{"compound": "BaSrTe2", "space_group": "R-3m", "system": "(11-20) surface, 9.6 Å film", "method": "PBEsol", "electron affinity [eV]": 2.62}
{"compound": "silver antimony sulfide (AgSbS2)", "space_group": "P4mm", "system": "(100) slab, 8.2 Å film", "method": "r2SCAN", "electron affinity [eV]": 4.43}
{"compound": "rubidium tin trichloride (RbSnCl3)", "space_group": "Amm2", "system": "(010) slab, 11.4 Å film", "method": "MS0", "remark": "doubtful: the cells may differ in a second way, such as a distortion that only some of them made, so their differences needn't come from the stated change", "electron affinity [eV]": 2.90}
{"compound": "(100)-oriented Eu2CN2Cl2 surface", "space_group": "C2/m", "system": "4.7 Å film", "method": "HSE12", "electron affinity [eV]": 1.34}
{"compound": "(001)-oriented RhAsS surface", "space_group": "P2_13", "system": "14.4 Å film", "method": "MVS", "electron affinity [eV]": 4.79}
{"compound": "CsMnBiCl6", "space_group": "P312", "system": "(11-20) surface, 13.7 Å film", "method": "AM05", "electron affinity [eV]": 3.51}
{"compound": "(100)-oriented Mg3S2Se surface", "space_group": "Immm", "system": "3.7 Å film", "method": "HSE06", "electron affinity [eV]": 3.08}
{"compound": "(11-20)-oriented SnCdPb2Se4 surface", "space_group": "R3m", "system": "4.2 Å film", "method": "LDA", "electron affinity [eV]": 3.81}
{"compound": "BaAs2Te2Se6", "space_group": "P-1", "system": "(110) surface, 4.3 Å film", "method": "PBEsol", "electron affinity [eV]": 3.65}
{"compound": "Tl2SeBr6", "space_group": "I4/m", "system": "(101) surface, 17.7 Å film", "method": "r2SCAN", "electron affinity [eV]": 4.81}
{"compound": "Ba2SnBi2", "space_group": "Cmc21", "system": "(100) surface, 9.4 Å film", "method": "PBEsol", "electron affinity [eV]": 2.57}
{"compound": "Rb2Au2SeTe", "space_group": "Amm2", "system": "(010) surface, 3.5 Å film", "method": "LDA", "remark": "doubtful: the cells may differ in a second way, such as a distortion that only some of them made, so their differences needn't come from the stated change", "electron affinity [eV]": 2.78}
{"compound": "FrRbCu2Te2", "space_group": "Cm", "system": "(010) surface, 8.7 Å film", "method": "r²SCAN+rVV10", "electron affinity [eV]": 2.26}
{"compound": "(100)-oriented SnAg2BeSe4 surface", "space_group": "I-4", "system": "5.9 Å film", "method": "PBEsol", "electron affinity [eV]": 5.21}
{"compound": "(010)-oriented Hg2Cd3Se2Te3 surface", "space_group": "Cm", "system": "9.0 Å film", "method": "HSE06", "electron affinity [eV]": 4.06}
{"compound": "lead metastannate (PbSnO3)", "space_group": "R-3c", "system": "(11-20) slab, 5.8 Å film", "method": "r2SCAN", "electron affinity [eV]": 1.56}
{"compound": "RbKMgH4", "space_group": "I4mm", "system": "(100) surface, 8.1 Å film", "method": "r²SCAN+rVV10", "electron affinity [eV]": 0.49}
{"compound": "(110)-oriented ordered Ba0.25Sr0.75S surface", "space_group": "P4/mmm", "system": "6.1 Å film", "method": "r2SCAN", "electron affinity [eV]": 1.50}
{"compound": "(100)-oriented ordered InP0.5Sb0.5 surface", "space_group": "C2", "system": "10.9 Å film", "method": "HSE06", "electron affinity [eV]": 3.88}
{"compound": "(010)-oriented GaZnAgS3 surface", "space_group": "Cm", "system": "7.6 Å film", "method": "PBEsol", "electron affinity [eV]": 4.00}
{"compound": "cobalt trichloride (CoCl3)", "system": "free-standing 2D crystal", "method": "vdW-DF-cx", "electron affinity [eV]": 5.26}
{"compound": "(110)-oriented Bi2MgSr2 surface", "space_group": "Cmc2_1", "system": "14.1 Å film", "method": "PBEsol", "electron affinity [eV]": 2.58}
{"compound": "(010)-oriented Al3GaInSb5 surface", "space_group": "Cm", "system": "8.8 Å film", "method": "BEEF-vdW", "electron affinity [eV]": 4.11}
{"compound": "(010)-oriented Zn2HgSSe2 surface", "space_group": "Cm", "system": "8.0 Å film", "method": "r2SCAN", "electron affinity [eV]": 4.14}
{"compound": "AsP", "space_group": "C2/m", "system": "free-standing 2D crystal, 1 layer", "method": "PBEsol", "electron affinity [eV]": 4.09}
{"compound": "Mo4WS4Se6", "space_group": "Cm", "system": "free-standing 2D crystal, 2 layers", "method": "HSE06+D3(BJ)", "remark": "doubtful", "electron affinity [eV]": 4.18}
{"compound": "Sr2HfSnO6", "space_group": "I4/m", "system": "(100) surface, 11.4 Å film", "method": "PBEsol", "electron affinity [eV]": 3.39}
{"compound": "InAl4As3Sb2", "space_group": "Cm", "system": "(010) surface, 6.3 Å film", "method": "rVV10", "electron affinity [eV]": 4.88}
{"compound": "H3OBr", "space_group": "R3m", "system": "free-standing 2D crystal, 3 layers", "method": "r²SCAN+D3(BJ)", "remark": "doubtful", "electron affinity [eV]": 3.15}
{"compound": "(100)-oriented ordered Cd0.6Zn0.4S surface", "space_group": "Imm2", "system": "4.0 Å film", "method": "HSE06", "electron affinity [eV]": 3.31}
{"compound": "(100)-oriented Sn2ZrHfS8 surface", "space_group": "I-4m2", "system": "4.2 Å film", "method": "LDA", "electron affinity [eV]": 4.50}
{"compound": "Mo4TiS8Se2", "space_group": "Cm", "system": "free-standing 2D crystal, 1 layer", "method": "HSE03", "remark": "doubtful", "electron affinity [eV]": 5.80}